Computed values

According to r2SCAN, Mg<sub>7</sub>Sn<sub>8</sub>GeF<sub>48</sub> (No. 148) has a formation energy per atom of -3.08 eV/atom. According to r2SCAN, Cs2InCr2HfSe8 (C2/m) has a formation energy per atom of -1.10 eV/atom. According to r2SCAN, Hf<sub>2</sub>Al<sub>2</sub>PbC<sub>3</sub> (No. 166) has a formation energy per atom of -0.51 eV/atom. According to r2SCAN, TlCu<sub>2</sub>TaS<sub>4</sub> (No. 40) has a formation energy per atom of -0.77 eV/atom.